Computed values

| crystal | system | method | remark | result |
|---|---|---|---|---|
| elemental silicon | tin–tellurium complex (Sn_{Si}–Te_{Si}), charge 0, atom: Sn with 3 Si at 2.51 to 2.52 Å and 1 Te at 2.85 Å, part of the defect | PBEsol ΔSCF on r2SCAN geometries | such values missed their lab check, which had only other elements; one k-point can split like atoms by about 0.3 eV; less sure, as charge may have moved towards the hole | Sn 3d core-level shift with respect to Sn_Si in the 0 charge state 0.29 eV |
| gallium monoarsenide | boron–tin complex (B_{Ga}–Sn_{Ga}), charge +1, atom: Sn with 4 As at 2.59 to 2.63 Å, part of the defect | r2SCAN ΔSCF | such values missed their lab check, which had only other elements; one k-point can split like atoms by about 0.3 eV | Sn 3d core-level shift with respect to Sn_Ga in the +1 charge state -0.01 eV; Sn 3d initial-state CLS vs. Sn_Ga (q = +1) 0.00 eV; final-state relaxation contribution to the Sn 3d BE shift (reference: Sn on the Ga sublattice at charge +1) -0.01 eV |